DFT results

DFT (PBEsol) predicts that the (010) surface plane of ZnCdMg2O4 in #8 (5.0-Å-thick slab) has a surface energy γ of 1.1 J m⁻².
HSE06 hybrid DFT predicts that the (11-20) surface plane of BaSbAs in #156 (12.0-Å-thick slab) (remark: doubtful: it includes the strain energy of another functional's geometry) has a surface energy γ of 0.2 J m⁻².
HSE06 hybrid DFT predicts that the (100) surface of TaW4 in I4/m (10.7 Å film) (remark: doubtful: it includes the strain energy of another functional's geometry) has a surface energy γ of 4.0 J m⁻².
r2SCAN+SOC gives the (110) surface of CaMgY2 in P4/mmm (10.6 Å film) a surface energy γ of 0.8 J m⁻².